DFT results

| compound | case | theory | remark | shortest distance from the molecule's Mo to the surface's Si [Å] | shortest distance from the molecule's Cl to the surface's Ti [Å] | shortest distance from the molecule's Cl to the surface's Si [Å] | elongation of the molecule's most stretched Mo-Cl bond on adsorption [%] | net Bader charge of the adsorbed molecule [e] |
|---|---|---|---|---|---|---|---|---|
| clean TiSi2(001) with the C54 structure | MoCl5 adsorbed, 1.57 nm² cell | r2SCAN+rVV10 | the slab has a lower form | 2.50 | 2.34 | 2.71 | 15 | -1.87 |